We ran r²SCAN+rVV10//rev-vdW-DF2 on the surface reaction of acac ligands with adsorbed H2O to adsorbed Hacac and OH on Mo(110) (Hacac: acetylacetone (enol), acac: acetylacetonate) (remark: the same calculation in rev-vdW-DF2 missed its lab check) and found that its E_a relative to separately adsorbed reactants is 0.16 eV.